Computed values

We ran B3LYP-D4/C-PCM with no outer waters on aqueous [Fe(NO2)(H2O)5]²⁺ (pentagonal bipyramidal, sextet, ligand bound by 2 O; ligand, in any protonation state: nitrite) and found that its highest vibrational wavenumber in the harmonic approximation is 3803 1/cm.

We ran optB88-vdW//rev-vdW-DF2 on the Al(C2H5)2 + CuI → Al(C2H5)2I + Cu reaction with all species adsorbed on Al-terminated θ-CuAl2(001) (remark: the same calculation in rev-vdW-DF2 missed its lab check) and found that its barrier height from the separately adsorbed reactants is 0.54 eV.

When the gas-phase reaction PMe2(OiPr) → PMe2 + OiPr is calculated with PBE0-D3(BJ) (remark: not checked against measurements), the bond strength as the dissociation enthalpy at T = 298 K is 338.9 kJ mol⁻¹ and the reaction entropy at 298 K and 1 bar is 184 J/(mol K).

When the gas-phase dissociative ionization e⁻ + NiOF → NiF + O⁺ + 2 e⁻ is calculated with B2GP-PLYP-D3(BJ)//ωB97X-D3(BJ) (remark: not checked against measurements), the thermochemical threshold at 0 K is 17.58 eV.

When the gas-phase ligand exchange Ru(Me-amd)2(CO)2 + AlH3 → RuH(Me-amd)(CO)2 + AlH2(Me-amd) (Me-amd: N,N'-dimethylacetamidinate) is calculated with PW6B95-D3(BJ)//ωB97X-D3(BJ) (remark: not checked against measurements; one step's saddle wasn't found in DFT), the TS enthalpy at 298 K relative to separated reactants (singlet pathway, step 1 of 2) is -92.2 kJ mol⁻¹.

When Pt2YSi (Pnma) (r2SCAN-relaxed structure, c < b < a) is calculated with HSE06 hybrid DFT, the specific Sharvin conductance, (001) plane is 0.304 ×10¹⁵ S/m², the specific Sharvin conductance, (100) plane is 0.229 ×10¹⁵ S/m², the specific Sharvin conductance, (010) plane is 0.360 ×10¹⁵ S/m², the specific Sharvin conductance, (110) plane is 0.292 ×10¹⁵ S/m², the specific Sharvin conductance, (101) plane is 0.274 ×10¹⁵ S/m² and the specific Sharvin conductance, (011) plane is 0.301 ×10¹⁵ S/m².

We ran HSE06 ΔSCF on HSE06+D3(BJ) geometries on an O atom (bonded to 3 Al at 1.74 to 1.99 Å; 4.6 Å into the amorphous Al2O3 from the interface) in a stack of amorphous Al2O3 layer on the SnO(001) substrate (remark: atoms' shifts narrowly missed their lab check; one small model of the interface; includes this model's interface dipole) and found that its O 1s chemical shift from the average binding energy in the bulk-like region of the SnO is 1.48 eV.

We ran a collision-limit estimate on r2SCAN-D4//PBE0-D3(BJ) on the gas-phase reaction GaEt2 → GaEt + Et (remark: not checked against measurements) and found that its common logarithm of an upper bound on the high-pressure-limit rate constant in s⁻¹ at 200 °C is 5.6, its common logarithm of an upper bound on the high-pressure-limit rate constant in s⁻¹ at 300 °C is 8.0 and its common logarithm of an upper bound on the high-pressure-limit rate constant in s⁻¹ at 400 °C is 9.7.

We ran r2SCAN ΔSCF on r2SCAN+rVV10 geometries on a Ru atom (in C5H5Ru; bonded to 5 C, and to 3 Ru of the surface) of the adsorbed product of the step RuCp2 → Ru(C5H5)* + C5H5* on uncovered (0001) face of ruthenium (surface coverage 0.99 nm⁻²) (remark: its lab check passed, but had no case like this; the product may have lower forms; less sure for a transition metal in a compound) and found that its ruthenium 3d5/2 electron binding energy below the Fermi level after calibration against a single experimental peak is 279.81 eV, its Ru 3d5/2 chemical shift referenced to the substrate's own Ru 3d5/2 line is -0.19 eV, its initial-state component of the Ru 3d5/2 binding energy shift with respect to the substrate line is -0.21 eV and its final-state relaxation term in BE(Ru 3d5/2) − BE(substrate Ru 3d5/2) is 0.02 eV.

When the gas-phase reaction WCl(OH)5 → W(OH)5 + Cl is calculated with PBE0-D3(BJ), the r(W-Cl), leaving ligand, reactant geometry is 2.430 Å, the total Mayer-Wiberg bond order to the leaving ligand is 0.62, the relaxed force constant of the bond that breaks is 129 N/m, the atoms-in-molecules (AIM) charge on the leaving ligand in the reactant is -0.64 e and the electronic dissociation energy to unrelaxed fragments is 410 kJ mol⁻¹.

We ran RPBE ΔSCF on r2SCAN+rVV10 geometries on a C atom (in C6H6N; bonded to H and 2 C, and to 2 W of the surface) of the adsorbed product of the step aniline → NHPh* + H* (aniline dissociates at a bond to H) on uncovered (110) face of tungsten (surface coverage 0.88 nm⁻²) (remark: not checked against measurements; the product may have lower forms) and found that its C 1s CLS after adding the surface's pre-adsorption work function (ref. C in gas-phase aniline, bonded to H and 2 C, non-H neighbours at 1.39 and 1.40 Å) is -0.61 eV.

In the lab, Al (fcc, Fm-3m) shows a work function of 4.08 eV. When a (210)-oriented surface of Al (aluminum) (Fm-3m) (16.1 Å slab model cut between planes separated by 0.89 Å, atomic positions optimized in a (1×1) cell) is calculated with r2SCAN meta-GGA, the vacuum work function is 4.31 eV.

We ran r2SCAN+rVV10 on ZrCp(NMe2)3 adsorbed on bare CoSi2(111), ending in a Si-Co-Si trilayer (associative (non-dissociative) adsorption at 0.91 nm⁻²) and found that its Bader charge on the adsorbate (net, positive for electron loss) is -0.79 e and its adsorbate-induced work-function shift, Δφ is -2.03 eV.

When ZnLiGe (P-6m2) (DFT-r2SCAN optimised crystal structure) is calculated with LAK + Boltzmann transport with a constant mean free path (remark: the same calculation in r2SCAN missed its lab check; so anisotropic that a polycrystal's value can lie far from the mean), the ordinary Hall coefficient for B ∥ a and ω_cτ ≪ 1 at 295 K (R_H < 0 for electrons) is 10.6 ×10⁻¹⁰ m³/C, the initial slope dρ_H/dB of the ordinary Hall resistivity at 295 K for B ∥ c (negative if electron-like) is 4.96 ×10⁻¹⁰ m³/C and the ordinary R_H at 295 K (low-field limit, directional average, negative if electron-like) is 8.71 ×10⁻¹⁰ m³/C.

We ran r2SCAN+rVV10 on one triplet O2 molecule in methyl-terminated OSG (SiCOH) with Me/Si ≈ 0.33 (Si30C10O55H30 cell) (TS geometry at one supercell's bottleneck, centred 1.83 Å from the nearest atom of the empty host, with a closest O–H contact of 2.46 Å) (remark: the glass is a bond-switching model; the search can miss sites where the gas takes an electron or reacts) and found that its net AIM charge on the molecule is -0.02 e, its fraction of the free-molecule spin retained on the molecule is 0.99, its bond length of the molecule is 1.224 Å, its largest atomic displacement u_max (glass atoms only) is 1.08 Å and its strain energy E_strain of the host glass is 0.10 eV.

When *CH2CC → *CHCC + *H on the Ni/Si-terminated NiSi(111) facet is calculated with harmonic transition-state theory on r2SCAN+rVV10//rev-vdW-DF2 (remark: the same calculation in rev-vdW-DF2 missed its lab check on barriers), the 200 °C forward rate constant, log10(k/s⁻¹) is 6.3, the 300 °C forward rate constant, log10(k/s⁻¹) is 7.5, the 400 °C forward rate constant, log10(k/s⁻¹) is 8.4 and the log10 of the reverse rate coefficient in s⁻¹ per surface site at 300 °C, for unit coverages of the reacting species is 2.7.

When the reaction HCO* → CO* + H* on Al/Ni-terminated NiAl(110) is calculated with optB88-vdW//rev-vdW-DF2 (remark: the same calculation in rev-vdW-DF2 missed its lab check), the forward activation barrier from the adsorbed reactant is 0.87 eV.

When the reaction OH* + aniline → NHPh* + H2O on α-cristobalite SiO2(101) with 4.9 Q³ silanols per nm² (A = 1.63 nm² per cell) is calculated with HSE06-D3(BJ)//r2SCAN+rVV10 (remark: r2SCAN+rVV10 missed its lab check on barriers), the energy barrier with respect to the adsorbed state is 1.73 eV and the TS energy relative to separated reactants is 0.81 eV.

We ran r2SCAN meta-GGA on Cr(Al) in CuAu-ordered Ga0.5Al0.5As (P-4m2) (atomically ordered alloy) and found that its minimum Cr–As interatomic distance in charge state -2 is 2.48 Å and its Cr off-site displacement, q = -2 is 0.01 Å.

We ran PBEsol + Landauer transport on the asymmetric 52.2° grain boundary (3 -4 0)/(2 -11 10) (Σ75) in CsCl-type RuAl (remark: the same calculation in r2SCAN missed its lab check on pure metals' clean boundaries) and found that its area-normalized resistance is 1.28 fΩ m², its ⟨R⟩ for electrons impinging from the (3 -4 0) grain is 63.5 %, its ⟨R⟩ for electrons impinging from the (2 -11 10) grain is 63.6 % and its Landauer conductance per unit cross-sectional area is 0.4970 ×10¹⁵ S/m².

When Sn on Ta's site in amorphous Ta75Si25 (mean over sites) is calculated with RPBE on r2SCAN geometries (remark: not checked against measurements; a learned potential made the glass; some hops end in hardly any well; only 2 sites gave a value; sites were chosen for an easy hop of the host's atom), the E_m into a neighbouring V_Ta is 0.42 eV and the Q − Q_self for the vacancy hop, with Ta as the self-diffusing atom (barrier difference less binding) is -0.31 eV.

We ran ωB97M-V/SMD//B3LYP-D4 on the second transition state for H3PO4-assisted hydrolysis of the Si–N bond in the silicon nitride cluster model Si(NH2)2F-N(SiH3)2 in aqueous solution (3 further explicit waters, etchant at 1 mol/L, associative path; at this point: H transfer) and found that its Wiberg bond order between the central Si and the leaving N is 0.74, its IAO charge on the central Si atom is 1.81 e and its IAO charge on the leaving N is -1.32 e.

When a Zn atom (bonded to 4 O; 2.90 Å from the defect) at interstitial H (charge +1; as a hydroxyl; nearest metals Zn at 2.4 Å, In at 2.7 Å, In at 2.9 Å, Zn at 2.9 Å and In at 2.9 Å) in amorphous InGaZnO4 is calculated with LAK on r2SCAN geometries (remark: such values missed their lab check; a learned potential made the glass; includes a lasting rearrangement of the glass), the ⁶⁷Zn quadrupolar coupling constant C_Q is 12.8 MHz.

We ran PBE0-D3(BJ)//ωB97X-D3(BJ) on gaseous SnF3(NH2) (name: amidotrifluorotin) (remark: not checked against measurements) and found that its VIE is 11.41 eV, its adiabatic IP is 10.37 eV, its vertical electron affinity is 0.77 eV, its adiabatic electron affinity is 1.77 eV and its VDE of the anion is 3.28 eV.